crystal, symmetry, system, method, remark, result
hydrogenated amorphous silicon carbonitride (SiCN:H) with 39% H (modelled as Si36N22C28H54), -, "reaction Si-H + NH3 → Si-NH2 + H2 of one molecule with one Si-H bond, at one 1.49 Å bond picked as typical, with the attacked Si bonded to 1 H and 3 C, and the leaving H to 1 Si", PBE0-D3(BJ) on r2SCAN+rVV10 geometries, the same calculation in r2SCAN+rVV10 missed its lab check on reaction energies; the glass is a bond-switching model, "reaction energy (relative to the gas-phase molecule and pristine glass, by-product in the gas phase, negative if exothermic) -0.39 eV"
"decomposition SiFI3* → SiI3* + F* over Si-terminated PtSi(011), indexed with b < a < c", -, -, harmonic transition-state theory on r2SCAN+rVV10//rev-vdW-DF2, "the same calculation in rev-vdW-DF2 missed its lab check on barriers; the path may rise further; only an estimate, as no saddle converged; further bonds break past the saddle", base-10 logarithm of the reactive sticking coefficient at 300 °C -0.4
clean InN (10-10), -, "reaction H2O(g) → OH* + H* (dissociative adsorption; OH goes to the In atom and H to the N atom) at two bonded surface atoms (bare In and bare N), A = 1.61 nm² per surface cell", r2SCAN+rVV10, not checked against measurements, adsorption energy before reaction (negative if bound) -0.87 eV; energy change on going from the separated reactants to the product -2.28 eV
amorphous Si3N4 with 4.3 NH2 and 4.3 NH per nm², -, "reaction Mo(CO)6 → Mo(CO)5* + CO at a full inhibitor layer of butylamine (bound by BuNH2 → C4H11N*; 1.7 per nm²), less one molecule per cell,, 1.16 nm² cell", HSE06-D3(BJ)//r2SCAN+rVV10, not checked against measurements; its edge-sharing tetrahedra may be unusually reactive; one patch of a glass that a learned potential made; the slab has a lower form, "transition-state energy relative to the separated reactants 0.51 eV; activation barrier from the adsorbed state 1.22 eV; E_TS(inhibited) − E_TS(uninhibited), each at its best site 0.03 eV; reaction energy from the separated reactants to the adsorbed products -0.07 eV; overall reaction energy, separated reactants to separated products -0.06 eV"
Mo, No. 229, "relaxed [111] tensile loading at a fixed hydrostatic pressure of −2 GPa, stress and strain measured from equilibrium at that pressure", r2SCAN, -, "min. phonon freq. (15% tensile strain, small-supercell q-points, excl. Γ acoustic modes, imaginary if < 0) 2.05 THz; min. phonon freq. (20% tensile strain, small-supercell q-points, excl. Γ acoustic modes, imaginary if < 0) 1.47 THz"
Ag impurity at the Σ5 (310)[001] symmetric tilt grain boundary in face-centered cubic Cu, -, one solute per 0.81 nm² of boundary area, r2SCAN, not checked against measurements, "solute segregation energy at the fracture surface, lowest-energy site of both surfaces, relative to a substitutional site in bulk Cu (negative means attraction to the surface) -0.85 eV"
adsorbed CH3C(CH3)N on Al-terminated θ-CuAl2(001), -, -, rev-vdW-DF2, -, "q_ads (Bader) -2.06 e; work-function difference between the surface with and without the adsorbate, one adsorbate per 1.46 nm² -0.01 eV; highest harmonic vibrational frequency of the adsorbate 2990 cm-1"
amorphous 3:1:2 indium-gallium-zinc oxide, -, "In atom (bonded to 6 O at 2.14 to 2.39 Å), non-defective cell, melt-quench realization 6", r2SCAN, "such values missed their lab check, which had only other elements; a learned potential made the glass", ¹¹⁵In NQCC (C_Q) 177 MHz; quadrupole asymmetry parameter η 0.81
α-cristobalite SiO2(101) with 4.9 single silanols per nm², -, "O atom (in Cl3HOTa; bonded to H and Ta; accepting an H bond from O) of the adsorbed product of the step O-TaCl4* + H2O → O-TaCl3(OH)* + HCl (earlier: TaCl5 binds at O-H and loses Cl as HCl), coverage 0.61 per nm²", r2SCAN+rVV10, the product may have lower forms, "length of the O–H bond 0.96 Å; length of the O–Ta bond 1.92 Å; H···acceptor distance of the hydrogen bond accepted from O 1.70 Å; height along the surface normal, measured from the adsorbate-free slab's topmost heavy atom 1.2 Å"
O vacancy that has trapped two H in amorphous Ga2O3, -, -, r2SCAN, a learned potential made the glass; not checked against measurements, "std. dev. over sites of the lowest activation energy E_a for forming H2 from two metal–hydrogen bonds in one step (charge 0) 0.20 eV; standard deviation over sites of the lowest single-hop migration barrier for H moving between metal atoms, charge state 0 0.43 eV; SD across sites of the lowest single-hop E_a (2 M–H → M–H + OH, charge state 0) 0.34 eV"
antiparallel bilayer of WSe2 in AbA CbC stacking, -, "atomic planes listed from the bottom, A/B/C for anions and a/b/c for cations", rev-vdW-DF2, not checked against measurements, valence-band maximum (VBM) vs. vacuum above the slab -5.283 eV; CB edge position vs. top vacuum level -3.861 eV
In, I4/mmm, "(100) surface, body-centred tetragonal structure, 16.1 Å slab, relaxed in the 1×1 cell, cut between atomic planes 1.61 Å apart, for the In atom 1.44 Å below the outermost atom", r2SCAN, "in r2SCAN the structure is unstable, or nearly so, even before it's strained", atomic displacement along the outward surface normal from the bulk-truncated position 0.00 Å; lateral atomic relaxation from the bulk-truncated position 0.00 Å; Bader charge -0.01 e; minimum In-In distance 3.227 Å
Ge(110) slab with a single H atom adsorbed on every top-layer atom, -, "band of the Ge-H stretch of GeH bonded to three Ge (12 modes per cell), in-plane cell area of 1.4 nm²", PBEsol, -, intensity-weighted mean harmonic frequency 1995 cm-1
non-crystalline InGaZnO4, -, "Zn atom (with a share of the trapped electrons; neighbours O at 2.02, 2.02 and 2.03 Å; nearest metal In at 2.50 Å; 5.41 Å from the defect) at an O vacancy holding one H (charge -1; as H on metal; the missing O was bonded to 1 In and 3 Zn; nearest metals Zn at 1.7 Å, Zn at 1.9 Å, Zn at 2.6 Å, In at 3.1 Å and Ga at 3.3 Å)", r2SCAN, "a learned potential made the glass; metals trap two of the electrons, and in HSE06 such forms are almost never as stable as charge +1", defect-induced increase in the s-electron population of the atom's sphere 0.10
CHC adlayer on Al-terminated Al3Ta(110), -, in-plane cell area 1.4 nm², optB88-vdW//rev-vdW-DF2, "not checked against measurements; the surface itself rearranges; may be far too high, as forms that rebuild the surface were set aside", "average formation energy per adsorbate at a coverage of 10.8 nm⁻², relative to gas-phase CH4 and H2 3.51 eV"
AuAl2, No. 225, native Au interstitial (Au_i), r2SCAN + transition-state theory with r2SCAN vibrations, this method missed its lab check on diffusion in compounds, "log₁₀ of the defect's own diffusivity (cm²/s, not multiplied by defect concentration) at 300 °C -13.6"
diamond cubic Si, Fd-3m, "interstitial Cu, in its lowest form at each charge", HSE06, -, "Ω_rel at q = 0 4.8 Å^3; biaxial strain coefficient of the formation energy, (001) plane, tensile strain positive, charge state q = 0 -37 meV/%; ∂E_form/∂ε for [110] uniaxial loading with free lateral relaxation, tensile strain positive, charge 0 -17 meV/%"
H_i near the SiO2/Si(001) interface in model 2, -, "depth 0.4 Å in Si (interface 2), bonded to 2 Si in charge state +1 and to 1 Si in charge state -1", HISS, one site in one model; its depth differs with its charge; the same calculation in HSE06 missed its lab check, "effective correlation energy U (negative for negative-U behavior), charge state 0 -0.03 eV"
hafnon (HfSiO4), -, "O-site vacancy paired with a Hf-site vacancy (VO–VHf), q = -2", r2SCAN, such values missed their lab check, O 1s binding energy shift relative to defect-free bulk in the initial-state approximation (single atom 3.5 Å from the defect centre) 0.13 eV; O 1s binding energy shift relative to defect-free bulk in the initial-state approximation (single atom 5.1 Å from the defect centre) 0.77 eV
zinc-blende GaP, F-43m, "interstitial Ga, charge +2, spin 1/2, about Td symmetry, nucleus: Ga with 4 P at 2.34 to 2.45 Å, 4.86 Å from the atom with the most spin, mean of 4 alike", DD-PBE0 on HSE06 geometries, the isotropic part lacks core polarization, "isotropic hf interaction constant a of ⁶⁹Ga 168 MHz; b(⁶⁹Ga) (axial hf term, A∥ = a + 2b) 16.8 MHz"
wurtzite ZnO with Mg on 33.3% of the cation sites, -, "(0001) film at -1% biaxial strain, one quasi-random Zn32Mg16O48 cell", r2SCAN+rVV10, not checked against measurements, unit-cell dimension a 3.206 Å; lattice parameter c 5.214 Å
RuAl(110) with 4.0 Cl per nm² on its terrace, -, "etch step *AlCl + *Cl → AlCl2(g) (the Al is an adatom, and takes Cl from the terrace), 1.00 nm² cell", transition-state theory on r2SCAN+rVV10, not checked against measurements; r2SCAN+rVV10's magnetism here may be an artefact; the products lie above the transition state, log10(k/s⁻¹) for barrier crossing at 25 °C 6.5; log10(k/s⁻¹) for barrier crossing at 250 °C 9.4; log10(k/s⁻¹) for barrier crossing at 600 °C 10.9
parallel-plate capacitor of wurtzite-type Al0.67Sc0.33N(0001) with both Pt(111) plates grounded, -, "fcc platinum constrained to the film's in-plane cell, ordered alloy 12 cationic layers thick with minority cations along zigzag chains, one domain, sharp interfaces, polarization directed away from the electrode next to the first layer", r2SCAN+rVV10, not checked against measurements, local cation–anion polar displacement normal to the interface at cation plane 1 0.44 Å; local cation–anion polar displacement normal to the interface at cation plane 2 0.52 Å; local cation–anion polar displacement normal to the interface at cation plane 3 0.51 Å; local cation–anion polar displacement normal to the interface at cation plane 4 0.51 Å; local cation–anion polar displacement normal to the interface at cation plane 5 0.51 Å; local cation–anion polar displacement normal to the interface at cation plane 6 0.51 Å
In3AlAs4, P-43m, "interstitial F, an ordered alloy, with the pure elements as reservoirs", r2SCAN+rVV10 with HSE06 band edges, a lower state may be missing; not checked against measurements, defect formation energy E^f for a mid-gap Fermi level -3.02 eV; q minimizing the formation energy E_f(q) at E_F = E_g/2 above the VBM -1 e
"initially bare monoclinic HfO2(-111), after replacing 0.8 O per nm² by 2 F each", -, 1.31 nm² cell, r2SCAN+rVV10, from a provisional projection, arithmetic mean of the F-Hf ICOHP over added F atoms bonded to 1 Hf -5.14 eV; average F–Hf ICOBI of added F atoms coordinated to 1 Hf 0.55
"hydroxylated TiO2(001) (anatase), 4.7 terminal OH nm⁻²", -, "etch step *Ti + *OH + HF(g) + H2O(g) → *Ti-F + H2O(g) + H2O(g) (HF turning OH into H2O, with H2O as the proton's relay), surface area of 1.28 nm² per cell", r2SCAN+rVV10, -, transition-state Bader charge of the reacting F atom -0.77 e
amorphous InZnO_x (In/Zn = 5/1), -, "In atom (neighbours O at 2.04, 2.08, 2.08 and 2.17 Å; nearest metal Zn at 3.04 Å; 2.03 Å from the defect) at an O vacancy (charge +1; the missing O was bonded to 3 In; nearest metals In at 1.8 Å, In at 2.0 Å, In at 2.2 Å, In at 3.6 Å and In at 3.6 Å)", r2SCAN, a learned potential made the glass; this form is never the stable one in HSE06, s-projected atomic spin population (PAW sphere) 0.007 electrons; p-orbital spin population in the atom's PAW sphere 0.011 electrons; d-projected spin population within the atomic PAW sphere 0.012 electrons
surface reaction PH3_ads → PH2_ads + H_ads on NiSi(010) terminated by both Ni and Si atoms (axis convention b < a < c), -, -, harmonic transition-state theory on optB88-vdW//rev-vdW-DF2, the same calculation in rev-vdW-DF2 missed its lab check on barriers, "log10 of the forward rate coefficient in s⁻¹ at 200 °C 7.5; log10 of the forward rate coefficient in s⁻¹ at 300 °C 8.3; log10 of the forward rate coefficient in s⁻¹ at 400 °C 8.9; log10 of the reverse rate constant in s⁻¹ at 300 °C, per site at unit coverages 3.1; base-10 logarithm of the reactive sticking coefficient at 300 °C -0.1"
a-In-Ga-Zn-O (In:Ga:Zn = 2:2:1) containing an Cl_i defect, -, "three-coordinate chloride site when q = -1, r(Ga–Cl) = 2.30 Å, r(In–Cl) = 2.64 and 2.80 Å, E_C − E_F = 0, ½Cl2 reference state", HISS, a learned potential made the glass; not checked against measurements; one site in one model, "defect formation energy, q = -1 -1.37 eV"
gas-phase reaction Sc(OMe)3 → ScH(OMe)2 + HCHO, -, -, PBE0-D3(BJ), -, size of the imaginary frequency along the reaction coordinate at the transition state 266 cm-1; length of the C-H bond being cleaved at the first-order saddle point 2.653 Å; length of the Sc-O bond being cleaved at the first-order saddle point 2.212 Å; length of the incipient Sc-H bond at the first-order saddle point 1.893 Å
gaseous FeOF2⁺, -, "quartet, cation of: difluorooxoiron", PBE0-D3(BJ)//ωB97X-D3(BJ), a ground state's spin is unsure, "sextet–quartet electronic energy gap, E(sextet) − E(quartet) 0.29 eV"
reaction Ti(CH3)* → Ti* + CH3* on Al-terminated γ-TiAl(110), -, -, RPBE//rev-vdW-DF2, may include the slab's own magnetism, activation energy (E_a) relative to the adsorbed reactant state 0.85 eV